Within SevenNet-l3i5 (machine-learned potential), Cu₃MgS₄ (P4mm) is found to have a volume of 18 Å³/atom.

Within PBE+U, Eu2Cu3Si5 (Ibam) is found to have a volume of 17 Å³/atom.